Simulation summary

bare Pt(111) slab, full inhibitor layer of trimethoxy(propyl)silane (bound by Si(nPr)(OMe)3 → SiC6H15O3* + ½ H2), 1.67 nm² cell, 1.8 molecules per nm² by r2SCAN+rVV10 => mean length of the C-Pt bonds to the surface 2.09 Å, mean Bader charge of a molecule's largest adsorbed fragment -0.05 e, change in the cell's dipole moment from the uninhibited surface (positive if its positive end points outward) 1.95 e Å